Computed values

formula & space group & theory & result \\
\hline
orthorhombic Cr$_2$FO$_3$ & Amm2, No. 38 & DFT-HSE06 & theoretical VBM–CBM gap 0.00 eV \\
scheelite-type CaF$_4$Zn & - & DFT-r2SCAN & theoretical VBM–CBM gap 6.05 eV \\
rhombohedral BiGaO$_2$ & R$\bar{3}$m, No. 166 & DFT-r2SCAN & shear modulus of elasticity 43 GPa; Young modulus 118 GPa \\
trigonal NOTi$_6$ & P$\bar{3}$1c, No. 163 & DFT-r2SCAN & net magnetization 0.00 μ_B/atom \\